We ran B3LYP-D4/C-PCM on the sixth transition state in the aqueous cleavage of the Si-N bond of Si(OSiH3)(NH2)2-NHSiH3 (a cluster model of silicon oxynitride) by two HF (3 further explicit waters, etchant at 1 mol/L, its parts already together, associative path; at this point: Si-N breaks) and found that its Si–N(leaving group) distance is 2.849 angstrom and its magnitude of the imaginary wavenumber is 62 cm-1. We ran ωB97X-D3(BJ) on an intermediate of the gas-phase ligand exchange Nb((CH3)3CN)(N(CH3)2)3 + SiH2I2 → Nb((CH3)3CN)(N(CH3)2)2I + SiH2IN(CH3)2 (in the singlet state, with the new bonds and those yet to be cleaved) and found that its Si–N distance (bond formed in the reaction) is 1.94 angstrom and its Si-N Mayer bond order (bond formed by the reaction) is 0.65. We ran B3LYP-D4/C-PCM on TS1 for hydrolysis of the Si-N bond by water in the silicon nitride cluster SiF₃-NHSiH₃, aqueous (no further explicit waters, etchant at 1 mol/L, associative path; at this point: Si-O forms and H transfer) and found that its Si–N(leaving group) distance is 1.809 angstrom, its magnitude of the imaginary wavenumber is 1480 cm-1, its length of the forming Si–O bond is 1.871 angstrom and its forming bond–leaving group bond angle is 77 °. When the first transition state of the Si-N bond-breaking wet-etch reaction of Si(NH₂)₂(OH)-NHSiH₃ (SiN_x cluster model) with aqueous HF₂⁻ (6 further explicit waters, etchant at 1 mol/L, associative path; at this point: Si-F forms) is calculated with B3LYP-D4/C-PCM, the Si–N(leaving group) distance is 1.705 angstrom, the magnitude of the imaginary wavenumber is 130 cm-1, the length of the forming Si–F bond is 2.332 angstrom and the forming bond–leaving group bond angle is 80 °. We ran B3LYP-D4/C-PCM on the fifth transition state in the aqueous cleavage of the Si-N bond of SiF3-NHSi(NH2)3 (a cluster model of silicon nitride) by HF with H3O⁺ (3 further explicit waters, etchant at 1 mol/L, its parts already together, associative path; at this point: Si-N breaks) and found that its Si–N(leaving group) distance is 2.511 angstrom and its magnitude of the imaginary wavenumber is 55 cm-1. When the second transition structure in the reaction where HF cleaves the Si–N bond of SiF₃–NHSiH₃ (a molecular model of silicon nitride) in water (1 further explicit water, etchant at 1 mol/L, associative path; at this point: H transfer) is calculated with B3LYP-D4/C-PCM, the Si–N(leaving group) distance is 1.735 angstrom and the magnitude of the imaginary wavenumber is 188 cm-1. When the first transition state in the aqueous cleavage of the Si-N bond of Si(OH)F2-NHSiH3 (a cluster model of silicon nitride) by HO2⁻ (keeping its O-O bond) (3 further explicit waters, etchant at 1 mol/L, associative path; at this point: Si-O forms) is calculated with B3LYP-D4/C-PCM, the Si–N(leaving group) distance is 1.686 angstrom, the magnitude of the imaginary wavenumber is 47 cm-1, the length of the forming Si–O bond is 2.903 angstrom and the forming bond–leaving group bond angle is 73 °. We ran B3LYP-D4/C-PCM on the fourth intermediate in the aqueous cleavage of the Si-N bond of Si(NHSiH3)2F-NHSiH3 (a cluster model of silicon nitride) by acid hydrolysis with H3O⁺ (3 further explicit waters, etchant at 1 mol/L, associative path; at this point: adduct) and found that its Si–N(leaving group) distance is 1.980 angstrom, its Si–O bond distance (new bond) is 1.659 angstrom and its angle between the newly formed bond and the leaving-group bond is 85 °. When the second intermediate formed when H₃PO₄ with H₃O⁺ cleaves the Si–N bond of the silicon nitride cluster model Si(NH₂)(OH)₂–NHSiH₃ in water (3 further explicit waters, etchant at 1 mol/L, its parts already together, associative path; at this point: adduct) is calculated with B3LYP-D4/C-PCM, the Si–N(leaving group) distance is 1.944 angstrom. We ran B3LYP-D4/C-PCM on the fourth transition state in the aqueous cleavage of the Si-N bond of Si(NH2)F2-N(SiH3)2 (a cluster model of silicon nitride) by HO2⁻ (keeping its O-O bond) (3 further explicit waters, etchant at 1 mol/L, associative path; at this point: 2 H transfers) and found that its Si–N(leaving group) distance is 1.812 angstrom and its magnitude of the imaginary wavenumber is 827 cm-1. We ran B3LYP-D4/C-PCM on the first intermediate in the aqueous cleavage of the Si-N bond of Si(OH)2F-NHSiH3 (a cluster model of silicon nitride) by HO2⁻ (keeping its O-O bond) (3 further explicit waters, etchant at 1 mol/L, associative path; at this point: adduct) and found that its Si–N(leaving group) distance is 1.736 angstrom. We ran B3LYP-D4/C-PCM on the fourth intermediate in the aqueous cleavage of the Si-N bond of SiF3-N(CH3)SiH3 (a cluster model of SiCN) by water (helped by H3PO4) (3 further explicit waters, etchant at 1 mol/L, associative path; at this point: adduct) and found that its Si–N(leaving group) distance is 1.971 angstrom, its Si–O bond distance (new bond) is 1.650 angstrom and its angle between the newly formed bond and the leaving-group bond is 87 °. When the first Si-N hydrolysis intermediate (silicon nitride cluster model Si(NH₂)₂F-N(SiH₃)₂, NH₃-assisted, aqueous) (3 further explicit waters, etchant at 1 mol/L, associative path; at this point: adduct) is calculated with B3LYP-D4/C-PCM, the Si–N(leaving group) distance is 1.763 angstrom, the Si–O bond distance (new bond) is 1.921 angstrom and the angle between the newly formed bond and the leaving-group bond is 89 °. When the second transition state in the aqueous cleavage of the Si-N bond of Si(NH2)2(OH)-N(SiH3)2 (a cluster model of silicon nitride) by HF with HCl (3 further explicit waters, etchant at 1 mol/L, its parts already together, associative path; at this point: H transfer) is calculated with B3LYP-D4/C-PCM, the Si–N(leaving group) distance is 1.753 angstrom and the magnitude of the imaginary wavenumber is 486 cm-1. We ran B3LYP-D4/C-PCM on the second intermediate in the aqueous cleavage of the Si-N bond of Si(NHSiH3)2(NH2)-NHSiH3 (a cluster model of silicon nitride) by HO2⁻ (keeping its O-O bond) (3 further explicit waters, etchant at 1 mol/L, associative path; at this point: adduct) and found that its Si–N(leaving group) distance is 2.172 angstrom, its Si–O bond distance (new bond) is 1.708 angstrom and its angle between the newly formed bond and the leaving-group bond is 85 °. We ran B3LYP-D4/C-PCM on the fifth intermediate in the aqueous cleavage of the Si-N bond of Si(NH2)2(OH)-NHSiH3 (a cluster model of silicon nitride) by water (6 further explicit waters, in pure water, associative path; at this point: adduct) and found that its Si–N(leaving group) distance is 2.012 angstrom. When the second transition state in the aqueous cleavage of the Si-N bond of Si(CH3)(NH2)2-NHSiH3 (a cluster model of SiCN) by HF with H3PO4 (3 further explicit waters, etchant at 1 mol/L, its parts already together, associative path; at this point: H transfer) is calculated with B3LYP-D4/C-PCM, the Si–N(leaving group) distance is 1.794 angstrom and the magnitude of the imaginary wavenumber is 759 cm-1. When the third intermediate in the aqueous cleavage of the Si-N bond of Si(OSiH3)2(NH2)-NHSiH3 (a cluster model of silicon oxynitride) by H2F3⁻ (3 further explicit waters, etchant at 1 mol/L, associative path; at this point: adduct) is calculated with B3LYP-D4/C-PCM, the Si–N(leaving group) distance is 1.975 angstrom. We ran B3LYP-D4/C-PCM on the first transition state in the aqueous cleavage of the Si-N bond of Si(SiH3)2(NH2)-NHSiH3 (a cluster model of silicon-rich nitride) by water (3 further explicit waters, in pure water, associative path; at this point: Si-O forms and H transfer) and found that its Si–N(leaving group) distance is 1.734 angstrom, its magnitude of the imaginary wavenumber is 561 cm-1, its length of the forming Si–O bond is 2.830 angstrom and its forming bond–leaving group bond angle is 176 °. When the first intermediate in the aqueous cleavage of the Si-N bond of Si(SiH3)2(NH2)-NHSiH3 (a cluster model of silicon-rich nitride) by water (helped by H3PO4) (3 further explicit waters, etchant at 1 mol/L, associative path; at this point: adduct) is calculated with B3LYP-D4/C-PCM, the Si–N(leaving group) distance is 1.758 angstrom, the Si–O bond distance (new bond) is 1.847 angstrom and the angle between the newly formed bond and the leaving-group bond is 95 °. We ran B3LYP-D4/C-PCM on the third transition state in the aqueous cleavage of the Si-N bond of Si(NH2)(OH)2-NH2 (a cluster model of silicon nitride) by HF with HCl (3 further explicit waters, etchant at 1 mol/L, its parts already together, associative path; at this point: 3 H transfers) and found that its Si–N(leaving group) distance is 1.962 angstrom and its magnitude of the imaginary wavenumber is 451 cm-1.